Formula, System, Theory, Remark, "Core-level C 1s binding-energy shift (relative to C bonded to H, 2 C and Zr in gaseous ZrCp(NMe2)3) [eV]"
hydroxylated alpha-phase Al2O3 (0001) with 15.3 × 10¹⁴ bridging OH groups per cm², "C atom (in a molecule with no bond to the surface; bonded to H, 2 C and Zr; one of 5 alike) of intact adsorbed ZrCp(NMe2)3, θ = 0.73 nm⁻²", HSE06 ΔSCF on r2SCAN+rVV10 geometries, not checked against measurements, -0.98